Calculations on AcCu2Al [R-3m] with r2SCAN yield an ε_1 at 633 nm of -14 and a dielectric loss factor ε″ at 633 nm wavelength of 16.
Calculations on BaLaPt2Sb2 [P-3m1] with r2SCAN+rVV10 yield a 11 component of the elastic stiffness tensor in Voigt notation of 151 GPa, a 12 component of the elastic stiffness tensor in Voigt notation of 102 GPa, a 13 component of the elastic stiffness tensor in Voigt notation of 42.3 GPa, a 33 component of the elastic stiffness tensor in Voigt notation of 94.9 GPa, a 44 component of the elastic stiffness tensor in Voigt notation of 31.8 GPa and a 14 component of the elastic stiffness tensor in Voigt notation of 3.0 GPa.
Calculations on YTaB4 [P6/mmm, No. 191] with r2SCAN yield an electron occupation of the 4d subshell per yttrium atom of 2.2, a barycentre of the filled part of the Y 4d band referenced to the Fermi energy of -3.31 eV, an electron occupation of the 5d subshell per tantalum atom of 3.8, a barycentre of the filled part of the Ta 5d band referenced to the Fermi energy of -4.59 eV, an electron occupation of the 2p subshell per boron atom of 2.5 and a barycentre of the filled part of the B 2p band referenced to the Fermi energy of -5.15 eV.
With r2SCAN+rVV10, we obtain for B1 PuTe an imaginary part of the interband dielectric function at 0.5 eV of 33, an imaginary part of the interband dielectric function at 0.75 eV of 35, an imaginary part of the interband dielectric function at 1 eV of 17, an imaginary part of the interband dielectric function at 1.25 eV of 11, an imaginary part of the interband dielectric function at 1.5 eV of 6.9 and an imaginary part of the interband dielectric function at 2 eV of 5.1.
Calculations on Sr6As2NS [P21/c] with r2SCAN+rVV10 yield an electron occupation of the 4s subshell per arsenic atom of 1.8, a barycentre of the filled part of the As 4s band referenced to the Fermi energy of -10.58 eV, an electron occupation of the 4p subshell per arsenic atom of 4.9, a barycentre of the filled part of the As 4p band referenced to the Fermi energy of -2.50 eV, an electron occupation of the 2p subshell per nitrogen atom of 4.9 and a barycentre of the filled part of the N 2p band referenced to the Fermi energy of -2.24 eV.
Calculations on Nb2Fe6B [I4/mmm, No. 139] with r2SCAN yield a mean net atomic charge of Nb from Bader analysis of 1.01 e, a mean net atomic charge of Fe from Bader analysis of -0.21 e and a mean net atomic charge of B from Bader analysis of -0.78 e.
With r2SCAN, we obtain for cubic double perovskite Sr2MgMoO6 an E_above_hull of 5 meV/atom, a cohesive energy of 5.69 eV per atom and a crystal density of 5.28 g cm⁻³.
With r2SCAN, we obtain for La2PdPt3Zn4 [P-4m2] a mean net atomic charge of La from Bader analysis of 1.68 e, a mean net atomic charge of Pd from Bader analysis of -0.55 e, a mean net atomic charge of Pt from Bader analysis of -1.29 e and a mean net atomic charge of Zn from Bader analysis of 0.27 e.
With r2SCAN+U, we obtain for CaTi2O4 [Pnma, No. 62] a mean Ca Bader volume of 10.9 Å³, a mean Ti Bader volume of 8.2 Å³ and a mean O Bader volume of 12.6 Å³.
Calculations on ZnPt3O8 [R-3m, No. 166] with HSE06 yield a calculated band gap of 0.0 eV.
Calculations on PbNi2F6 [P-31m] with r2SCAN+U yield a calculated minimum vertical gap between the valence and conduction bands of 4.66 eV and a calculated energy gap including spin-orbit interaction of 4.32 eV.
With r2SCAN, we obtain for ThOs4As12 [Im-3, No. 204] a mean net atomic charge of Th from Bader analysis of 2.01 e, a mean net atomic charge of Os from Bader analysis of -0.15 e and a mean net atomic charge of As from Bader analysis of -0.12 e.
Calculations on SrCaPt2Zn2 [P-3m1, No. 164] with r2SCAN yield a plasma frequency of 5.02 eV, a v_F,rms of 7.94 ×10⁵ m/s, a resistivity–mean free path product (ρλ) of 16.3 ×10⁻¹⁶ Ω m², an ω_p,min of 3.07 eV, a maximum plasma energy ħω_p of 5.76 eV and a resistivity × MFP along the best axis of 13.1 ×10⁻¹⁶ Ω m².
With r2SCAN, we obtain for Zn3Ga2Al3 [Immm] a plasma frequency of 10.61 eV, a v_F,rms of 14.6 ×10⁵ m/s, a resistivity–mean free path product (ρλ) of 6.72 ×10⁻¹⁶ Ω m², an ω_p,min of 9.73 eV, a maximum plasma energy ħω_p of 11.10 eV and a resistivity × MFP along the best axis of 6.15 ×10⁻¹⁶ Ω m².
Calculations on NaLiSc2F8 [Cmmm] with r2SCAN yield a mean net atomic charge of Na from Bader analysis of 0.90 e, a mean net atomic charge of Li from Bader analysis of 0.93 e, a mean net atomic charge of Sc from Bader analysis of 2.25 e and a mean net atomic charge of F from Bader analysis of -0.79 e.
Calculations on orthorhombic Y2W3O12 [Pbcn, No. 60] with r2SCAN shifted to the HSE06 gap yield a direct-transition absorption onset at α = 1 × 10⁴ cm⁻¹ of 6.27 eV, a calculated absorption onset energy minus bandgap of 0.10 eV, a direct-transition absorption onset at α = 10 × 10⁴ cm⁻¹ of 6.46 eV, an optical absorption coefficient for vertical transitions at a wavelength of 589 nm of 0.00 per μm and a photovoltaic efficiency limit of a 0.5 μm film from direct optical transitions of 0.0 %.